DFT results

optB88-vdW//r2SCAN+rVV10 predicts that the reaction [C4H9S]* + Mo(CO)6 → [C4H9S]Mo(CO)5* + CO at a full inhibitor layer of butanethiol (bound by BuSH → C4H9S* + ½ H2; 5.6 per nm²), less one molecule per cell, on clean TiN (100) facet (supercell area of 1.78 nm²) (remark: not checked against measurements; an unconfirmed saddle; the reference layer relaxed to a lower form) has a transition-state energy (relative to the separated reactants) of 2.14 eV and an activation barrier (from the adsorbed state) of 2.70 eV.